Simulation summary

When Ca on Ga's site next to interstitial Li in β-Ga2O3 in C2/m (charge +1, spin 1/2, on the Ga site with 6 O at a mean 2.00 Å, about C1 symmetry, nucleus: Ga with 6 O at 1.94 to 2.07 Å, 4.39 Å from the atom with the most spin) is calculated with DD-PBE0 on HSE06 geometries (remark: the isotropic part lacks core polarization), the isotropic hf interaction constant a of ⁶⁹Ga is -8.60 MHz and the ⁶⁹Ga anisotropic hyperfine parameter b (A∥ = a + 2b) is 0.75 MHz.
When Mn on Ga's site next to S on N's site in wurtzite GaN in P63mc (charge 0, spin 5/2, about Cs symmetry, nucleus: Ga with 3 N at 1.91 to 1.92 Å and 1 S at 2.23 Å, 3.72 Å from the atom with the most spin, mean of 2 alike) is calculated with PBEsol on HSE06 geometries (remark: the isotropic part lacks core polarization), the isotropic hf interaction constant a of ⁶⁹Ga is 6.03 MHz and the ⁶⁹Ga anisotropic hyperfine parameter b (A∥ = a + 2b) is 0.58 MHz.